Within PBE, a freestanding sheet of Br1 I1 Nb1 O1 (remark: doubtful) is found to have a calculated minimum direct energy gap of 0.962 eV.
Co1 Si2 Ta1 Zr1 in I-4m2 ((001) biaxial strain, ε = -1%) was studied in PBE, where its strain perpendicular to the (001) plane equals 0.869 %.
half-Heusler TiPtGe in F-43m ((111) biaxial strain, ε = -1%) was studied in HSE06 (remark: doubtful: it includes the strain energy of another functional's geometry), where its elastic strain energy equals 4.808 meV atom⁻¹.
Within MACE-MPA-0 (machine-learned potential), Cu2 Hf1 Mg1 O4 in P-3m1 (remark: without LO-TO splitting) is found to have a top zone-centre optical mode of 729 cm⁻¹.
Within PET-OMAD-S (machine-learned potential), Ba2 O6 Te1 Zn1 in Fm-3m ((001) biaxial strain, ε = +1%) is found to have a mean atomic volume of 13.8 Å^3/atom.
Al12 Mo2 Nb1 Ta1 in Pmmm ((001) biaxial strain, ε = -3%) was studied in PBEsol, where its electronic density of states near the Fermi level (within about 0.4 eV) equals 0.415 states/eV per atom, its elastic strain energy equals 30.72 meV atom⁻¹ and its average in-plane stress (σ$_{xx}$ + σ$_{yy}$)/2 (tensile > 0) equals -11.31 GPa.
Al5 Ta3 W2 in P4/mmm was studied in MACE-MPA-0 (machine-learned potential) (remark: without LO-TO splitting), where its top zone-centre optical mode equals 287 cm⁻¹.
In2GaSb2As in Imm2 was studied in PET-MAD-S 1.6 (machine-learned potential), where its mean atomic volume equals 30.6 Å^3/atom.
Within PBE, Ge2 S8 Ti1 Zr1 in Immm is found to have a formation energy of -0.65 eV/atom.
Fe3 Ge4 Si1 Y2 in C2/c was studied in PBE, where its mean atomic volume equals 16.1 Å^3/atom.
Within r2SCAN, O6 Pb2 Ti1 Zr1 in I4/m is found to have a lowest zone-center optical phonon frequency (negative if imaginary) of -92.80 cm⁻¹.
Within PBE, Hf7 Si8 V1 in Pmmm is found to have an electronic density of states near the Fermi level (within about 0.4 eV) of 0.555 states/eV per atom.